{"compound": "Mg2CaCl6", "space_group": "C2/m", "method": "PBE+D3(BJ)", "formation energy from the elements [eV atom⁻¹]": -2.18}
{"compound": "ordered W0.75Mo0.25Si2", "space_group": "P2/m", "system": "neutral v_W center (site 2 of 2), 24-atom cell, chemical potentials of the pure elements", "method": "AM05", "remark": "doubtful: it includes the strain energy of another functional's geometry", "formation energy [eV]": 3.55}
{"compound": "ordered AlAs0.25P0.75", "space_group": "P-43m", "method": "PET-MAD-S 1.6+D3(BJ) (machine-learned potential)", "aggregate compressional wave velocity VP [km/s]": 7.118, "polycrystalline shear wave velocity [km/s]": 4.065, "Debye characteristic temperature from elastic data [K]": 489.1}
{"compound": "rutile TiO2", "space_group": "P42/mnm", "system": "(100) surface, 9.2 Å film", "method": "DFT (PBE)", "EA [eV]": 5.20, "lab value": "TiO2 (rutile, P42/mnm): electron affinity = 4 eV (single crystal, vacuum-reduced n-type, derived using Au work function 4.9 eV, Au Schottky barrier height)"}
{"compound": "WMo3Se2Te6", "system": "sheet", "method": "rVV10", "remark": "doubtful", "E_vac − EF [eV]": 5.03}
{"compound": "TiMo4", "space_group": "Fmmm", "method": "PET-OMAD-S (machine-learned potential)", "formation energy from the elements [eV atom⁻¹]": -0.05}
{"compound": "Y2GaInN4", "space_group": "R-3m", "system": "(11-20) face, 5.0 Å thick film", "method": "PET-OMat-S (machine-learned potential)", "surface energy [J/m^2]": 1.72}
{"compound": "Si (silicon)", "system": "Sn_Si center, on 1 of 54 sublattice sites", "method": "DFT (PBEsol)", "unit-cell edge length a [Å]": 5.457, "⟨d⟩ from the doped site to its 4 NNs [Å]": 2.518, "relative change in mean atomic volume [%]": 1.089}
{"compound": "Zn8S7Se", "space_group": "Pm", "method": "DFT (PBE)", "unit-cell edge length a [Å]": 6.698, "lattice parameter b [Å]": 3.867, "unit-cell parameter c [Å]": 12.69, "β angle of the conventional unit cell [deg]": 90.00}
{"compound": "TiSnS4", "space_group": "Imma", "system": "(110) face, 10.0 Å thick film", "method": "hybrid DFT (HSE06)", "computed smallest valence-to-conduction band gap at the same k-point [eV]": 1.688}
{"compound": "SiGe9", "space_group": "Cm", "method": "GFN1-xTB (tight binding)", "remark": "doubtful: the gap is so narrow that the bands may be crossed or inverted", "computed band gap [eV]": 0.06}
{"compound": "rock-salt zirconium nitride", "system": "(001) face, 11.4 Å thick film", "method": "DFT (LDA)", "electronic density of states near the Fermi level (within about 0.2 eV) [states/eV per atom]": 0.336}
{"compound": "ordered Ge0.1Si0.9", "space_group": "R3m", "system": "P_Si center (site 9 of 9), on 1 of 36 sublattice sites", "method": "DFT (r2SCAN)", "remark": "doubtful: it includes the strain energy of another functional's geometry", "ΔE_sub [eV]": 0.26}
{"compound": "AlAs (aluminum arsenide)", "system": "(110) face, 10.0 Å thick film", "method": "vdW-DF", "surface energy [J/m^2]": 0.80}
{"compound": "K2Sb2ZrS6", "space_group": "P-3", "method": "DFT (PBEsol)", "computed widest band gap in the vicinity of the Fermi level [eV]": 1.543, "computed HOMO-LUMO energy gap ΔEHL [eV]": 1.543}
{"compound": "Mn2V2O7 (manganese pyrovanadate)", "space_group": "C2/m", "method": "WC", "net magnetization [μ_B/atom]": 0.91}